Simulation summary

Formula; Space group; System; Method; Remark; Result; measured
Li4Mg7Co2Ni12Cu4Bi16; #166; -; r2SCAN; -; "maximum local magnetic moment 1.19 Bohr magnetons; magnetization 0.00 T; magnitude of the spin polarisation P at the Fermi energy 0.00 %; energy of the lowest non-ferromagnetic order relative to the ferromagnetic state -10 meV per magnetic atom"; -
Ca3Au2O4; #12; -; r2SCAN; -; net spin moment 0.00 μB per atom; -
InHf2ZrS6(11-20) surface; #162; -; r2SCAN; on (11−20), next to S and Zr; "Ea(H2(g) dissociative adsorption, r2SCAN) 0.98 eV; r2SCAN activation energy for dissociation of adsorbed H2 1.11 eV; H2 dissociation TS energy (r2SCAN) 0.98 eV; E_ads(dissociated H2, adjacent fragments, r2SCAN) 0.70 eV"; -
ZnBeS2; #31; -; QSGW; -; calculated VBM–CBM gap 5.05 eV; -
KNa2Te; #160; -; r²SCAN+rVV10; -; B0 11 GPa; -
Ca2HfO4; #55; ion: Mn2+; r²SCAN+U, scaled to measurement; -; Mn²⁺ emission energy (r2SCAN+U) 1.64 eV; -
K2NiF4-type CaNdAlO4; #107; -; HSE06; 4f levels left out; "calculated direct band gap 5.21 eV; calculated electronic band gap Eg with SOC included 4.68 eV"; -
Ba3O2(O2); P4/nmm; -; DD-r²SCANH with spin-orbit coupling; -; calculated VBM–CBM gap 3.93 eV; -
Bi2Hg3OF10; #1; -; r²SCAN+rVV10; -; net spin moment 0.00 μB per atom; -
hexagonal Y2O3; #164; -; r2SCAN; -; E_f -3.82 eV/atom; Y2O3 (cubic, Ia-3): formation enthalpy = -1905 kJ/mol (298 K)
BaSc2OTe2; #123; -; r2SCAN; the magnetic order is undecided; net spin moment 0.00 μB per atom; -
Tm3Pt2Ga9(110) surface; #71; -; r2SCAN; -; γ_surf 1.30 J m-2; -
Cd2InGaGe2N6; #1; -; DD-r²SCANH with spin-orbit coupling; -; calculated VBM–CBM gap 2.20 eV; -
Mg7Fe2O9; #5; -; r²SCAN+U; -; calculated VBM–CBM gap 2.56 eV; -
Ca3MgTe4; #65; -; r2SCAN; -; atomic volume 31.0 A^3/atom; -
CuZn2Ta2N5; Cmc21; -; HSE06; -; calculated VBM–CBM gap 2.93 eV; -